Simulation summary

Cs3TmAc2Se6 (C2/m)
functional: r²SCAN+rVV10
hole mass (along a): 0.95 m_e
hole mass (along b): 1.0 m_e
hole mass (normal to the ab plane): 3.6 m_e

AgAsSe (No. 62)
functional: r²SCAN+rVV10
electrons per atom (filled shells, Ag 4d): 9.8
band centre from the Fermi level (filled shells, Ag 4d): -4.28 eV
electrons per atom (filled shells, As 4s): 1.7
band centre from the Fermi level (filled shells, As 4s): -11.62 eV
electrons per atom (filled shells, As 4p): 3.2
electrons per atom (filled shells, Se 4p): 4.6